Simulation summary

[B3LYP-D4/C-PCM] Al-P acid-hydrolysis TS2 of the AlP cluster model Al(OH)₂(H₂O)-PH₂ with H₃O⁺ in water, 3 further explicit waters, etchant at 1 mol/L, hydrolysis; at this point: Al-P breaks: Al–P distance to the leaving group = 2.950 Å, magnitude of the imaginary vibrational frequency = 72 cm^-1